Formula	Symmetry	Method	Remark	B/G ratio	Longitudinal wave velocity [km/s]	Transverse wave speed cT [km/s]	Average sound velocity [km/s]	Debye temperature θD [K]	Glass limit of κ_lat [W/(m·K)]
Ca3FeN3	P6_3/m	DFT-r2SCAN	-	1.72	6.77	3.87	4.30	511	1.3
SrCaAg2	Pmma	DFT-r2SCAN	metallic, and in good metals electrons carry most of the heat	2.29	3.30	1.73	1.94	187	0.40
Sc3Ru4In	R-3m	DFT-r2SCAN	metallic, and in good metals electrons carry most of the heat	2.30	5.51	2.89	3.23	379	0.98
Sr5Sn2	C2/c	DFT-r2SCAN	metallic, and in good metals electrons carry most of the heat	1.82	3.10	1.75	1.94	166	0.30
Ba3ZnB5O10(PO4)	Pmn21	DFT-r2SCAN	-	1.89	5.65	3.15	3.51	449	1.2
MnNbZr	Imma	DFT-r2SCAN	metallic, and in good metals electrons carry most of the heat	2.00	5.15	2.82	3.15	356	0.87
AlMgPtRh	F-43m	DFT-r2SCAN	metallic, and in good metals electrons carry most of the heat	4.55	4.70	1.94	2.19	270	0.82
Hf2N2O	P1	DFT-r2SCAN	-	2.08	5.94	3.21	3.59	458	1.3
BaZn2(BO3)2	P-1	DFT-r2SCAN	-	3.12	5.11	2.42	2.72	341	0.98
Au2CuMg4	R-3m	DFT-r2SCAN	metallic, and in good metals electrons carry most of the heat	2.24	4.04	2.14	2.39	270	0.66
Bi5Cs3Cu2S10	Pnnm	r2SCAN+rVV10	-	1.78	3.28	1.86	2.06	204	0.43
TiBi2	Fddd	DFT-r2SCAN	metallic, and in good metals electrons carry most of the heat	2.03	3.50	1.91	2.13	219	0.49
La4IrIn	F-43m	DFT-r2SCAN	metallic, and in good metals electrons carry most of the heat	2.99	3.13	1.51	1.69	161	0.35
MnN6Zr5	C2/m	DFT-r2SCAN	metallic, and in good metals electrons carry most of the heat	1.63	8.03	4.66	5.18	675	1.9
Mo2N	I4_1/amd	DFT-r2SCAN	metallic, and in good metals electrons carry most of the heat	3.47	6.82	3.11	3.51	457	1.4
AlSe3Y	Pm	r2SCAN+rVV10	-	1.71	3.70	2.12	2.36	233	0.49
Hf5P6Sc	C2/m	DFT-r2SCAN	metallic, and in good metals electrons carry most of the heat	1.67	5.45	3.14	3.49	397	0.95
(VO)2F4·3H2O	C2/c	r2SCAN+U+rVV10	-	1.76	4.92	2.80	3.11	442	1.3
Cu2GeSTe2	Imm2	DFT-r2SCAN	metallic, and in good metals electrons carry most of the heat	2.35	4.11	2.14	2.40	248	0.57
GeInLaSe4	P2_1	r2SCAN+rVV10	-	1.74	2.86	1.63	1.82	177	0.37
In6PtY	P4/mmm	DFT-r2SCAN	metallic, and in good metals electrons carry most of the heat	3.47	3.41	1.55	1.75	179	0.43
PdRh4Sb3Sr2	P-4m2	DFT-r2SCAN	metallic, and in good metals electrons carry most of the heat	3.69	4.24	1.89	2.13	229	0.58
CrMgNO	P4/mmm	DFT-r2SCAN	-	1.30	9.26	5.70	6.29	893	2.6
C6Gd3Mn2	P6_3/m	DFT-r2SCAN	metallic, and in good metals electrons carry most of the heat	2.09	5.38	2.91	3.25	409	1.1
GeS3Si	P2_1/c	r2SCAN+rVV10	-	1.51	3.72	2.21	2.44	255	0.56
CuNb3Se6	P6_3/mcm	DFT-r2SCAN	metallic, and in good metals electrons carry most of the heat	1.90	4.25	2.36	2.63	286	0.67
EuNi5	P6/mmm	DFT-r2SCAN	metallic, and in good metals electrons carry most of the heat	2.14	5.05	2.71	3.03	377	1.0
F4Sn	I4_1/a	DFT-r2SCAN	-	2.45	4.40	2.26	2.53	331	0.96
C7H6CuMo2N4O7	P-1	r2SCAN+rVV10	-	1.78	4.48	2.54	2.82	389	1.1
B2Mo2Sc	P4/mbm	DFT-r2SCAN	metallic, and in good metals electrons carry most of the heat	1.32	7.98	4.90	5.41	705	1.9
B2C2Ca	I4/mcm	DFT-r2SCAN	-	1.39	10.2	6.17	6.82	926	2.6
AgAuCuMg	F-43m	DFT-r2SCAN	metallic, and in good metals electrons carry most of the heat	4.73	3.68	1.49	1.69	200	0.59